Calculated properties

| crystal | symmetry | system | theory | ionisation energy [eV] |
|---|---|---|---|---|
| CsTlTe | P3m1 | (11-20) surface, 7.5 Å film | HSE06 | 3.56 |
| CdZnS$_2$(110) surface | No. 26 | film thickness 6.8 Å | HISS | 6.94 |